Si in Fd-3m, Te_Si at the 60° perfect dislocation, Burgers vector 1/2⟨110⟩, line along ⟨110⟩, glide plane (111), core structure: glide set, with a 5/7 ring and its core atoms paired along the line, one defect per 15.4 Å of line; r²SCAN (remark: not checked against measurements); +2/+1 charge-state transition energy in the bulk crystal, away from the dislocation, referenced to the bulk valence band edge: 0.42 eV; +1/0 charge-state transition energy in the bulk crystal, away from the dislocation, referenced to the bulk valence band edge: 0.67 eV
SiC in F-43m, Sc substituting for Si at the C core of a 30° Shockley partial, Burgers vector 1/6⟨112⟩, line along ⟨110⟩, glide plane (111), core structure: glide set, with its core atoms paired along the line, one defect per 12.3 Å of line; r²SCAN (remark: not checked against measurements); 0/-1 charge-state transition energy at the dislocation core, referenced to the bulk valence band edge: 0.76 eV; 0/-1 charge-state transition energy in the bulk crystal, away from the dislocation, referenced to the bulk valence band edge: 0.31 eV